Calculated properties

a-InGaZnO₄ model prepared by cooling at 3 K/ps, Zn atom (bonded to 5 O; 3.21 Å from the defect) at an O vacancy (charge +2; the missing O was bonded to 2 Ga and 1 Zn; nearest metals Ga at 1.9 Å, Zn at 1.9 Å, Ga at 2.0 Å, Zn at 3.2 Å and Zn at 3.3 Å) by LAK on r2SCAN geometries (remark: such values missed their lab check; a learned potential made the glass) -> ⁶⁷Zn NQCC (C_Q) 19.3 MHz